Computed values

In5Al3Ni4 (P-43m); PBEsol; Γ-point frequency of the computational cell's topmost phonon branch: 250.4 cm⁻¹; energy relative to the composition-weighted average of NiIn2 and NiAl2 in their Fm-3m forms: 52.93 meV/atom
YbAgSb (F-43m); r2SCAN; Γ-point frequency of the computational cell's topmost phonon branch: 143.0 cm⁻¹
NiO (nickel oxide) (R-3m), uniaxial strain ε = -3% along [1-100]; LDA; Γ-point frequency of the computational cell's topmost phonon branch: 436.8 cm⁻¹; largest single-site spin moment (m_max): 1.190 Bohr magnetons; strain energy per atom: 4.043 meV/atom; axial stress under uniaxial loading (tensile positive): -4.925 GPa; vs observed: unstrained NiO (NaCl type, rhombohedrally distorted, R-3m): ordered moment 1.8 μB (for Ni)
AlGaIn2P4 (Cm); SOGGA11; Γ-point frequency of the computational cell's topmost phonon branch: 419.3 cm⁻¹
Zr2Ge2TeSe (P4mm); MACE-MPA-0 (machine-learned potential) (remark: doubtful: it relaxed to a cell whose proportions differ from the given one's by over 8%); Γ-point frequency of the computational cell's topmost phonon branch: 223.2 cm⁻¹
Hf2ZrRu3Fe3Si3 (Imm2); HSE06; Γ-point frequency of the computational cell's topmost phonon branch: 347.8 cm⁻¹; energy relative to the composition-weighted average of ZrRuFeSi and HfRuFeSi in their F-43m forms: -0.194 meV/atom
Al4Pt4V3Ta (P-43m); r2SCAN; Γ-point frequency of the computational cell's topmost phonon branch: 350.0 cm⁻¹; energy relative to the composition-weighted average of TaPtAl and VPtAl in their F-43m forms: 11.03 meV/atom
InMg3Pt2 (Pn-3m); PBEsol; Γ-point frequency of the computational cell's topmost phonon branch: 282.4 cm⁻¹
P2S3 (P21/c); r2SCAN+D3(BJ); Γ-point frequency of the computational cell's topmost phonon branch: 512.3 cm⁻¹
PtNiTa6 (Pm-3); r2SCAN; Γ-point frequency of the computational cell's topmost phonon branch: 270.6 cm⁻¹; energy relative to the composition-weighted average of Ta3Pt and Ta3Ni in their Pm-3n forms: -3.393 meV/atom
Sc3BrCl2I6 (Cm); PET-OMat-S+D3(BJ) (machine-learned potential); Γ-point frequency of the computational cell's topmost phonon branch: 420.2 cm⁻¹; energy relative to the composition-weighted average of ScBrI2 and ScClI2 in their Cm forms: 0.061 meV/atom
AlCdZnNaSe3S (P1); r2SCAN; Γ-point frequency of the computational cell's topmost phonon branch: 422.9 cm⁻¹; energy relative to the composition-weighted average of NaCd2AlSe3S and NaZn2AlSe3S in their Cm forms: -4.477 meV/atom
Zn3Ga (P-1); PET-OMat-S (machine-learned potential); Γ-point frequency of the computational cell's topmost phonon branch: 224.1 cm⁻¹
Pb2Sn2SeSTe2 (P2/m); optB88-vdW; Γ-point frequency of the computational cell's topmost phonon branch: 170.9 cm⁻¹
Os2LuSi2 (I4/mmm); MACE-MPA-0 (machine-learned potential); Γ-point frequency of the computational cell's topmost phonon branch: 405.2 cm⁻¹
CuLi4NCl2 (Immm); HSE06; Γ-point frequency of the computational cell's topmost phonon branch: 788.2 cm⁻¹
Ag8Te3Se (P1); r2SCAN; Γ-point frequency of the computational cell's topmost phonon branch: 169.1 cm⁻¹; energy relative to the composition-weighted average of Ag2Te and Ag2Se in their P212121 forms: 5.175 meV/atom
La3NOSeS (Cm); r2SCAN; Γ-point frequency of the computational cell's topmost phonon branch: 531.8 cm⁻¹; energy relative to the composition-weighted average of La3NOS2 and La3NOSe2 in their C2/m forms: 4.788 meV/atom
GaTi3C (Pm-3m); PBEsol; Γ-point frequency of the computational cell's topmost phonon branch: 723.1 cm⁻¹; ν (Hill average): 0.237; longitudinal wave velocity of the polycrystalline aggregate: 7.579 km/s; transverse sound velocity v_t of the polycrystalline aggregate: 4.450 km/s; Debye temperature from elastic wave velocities: 609.9 K
Ca2TeO (P4/mmm); PBEsol; Γ-point frequency of the computational cell's topmost phonon branch: 311.4 cm⁻¹
Zn2Be2TeS3 (Pm); SG4; Γ-point frequency of the computational cell's topmost phonon branch: 579.8 cm⁻¹; energy relative to the composition-weighted average of BeZnTe2 and BeZnS2 in their Pmn21 forms: 45.74 meV/atom
ZrHfCa2O6 (C2/m); vdW-DF3-opt1; Γ-point frequency of the computational cell's topmost phonon branch: 725.4 cm⁻¹
Sc3SnC (Pm-3m); r2SCAN; Γ-point frequency of the computational cell's topmost phonon branch: 531.5 cm⁻¹; ν (Hill average): 0.179; longitudinal wave velocity of the polycrystalline aggregate: 6.876 km/s; transverse sound velocity v_t of the polycrystalline aggregate: 4.299 km/s; Debye temperature from elastic wave velocities: 532.1 K
ZrHfSi4C6 (Cm); HSE06; Γ-point frequency of the computational cell's topmost phonon branch: 812.4 cm⁻¹; energy relative to the composition-weighted average of HfSi2C3 and ZrSi2C3 in their Imm2 forms: 0.263 meV/atom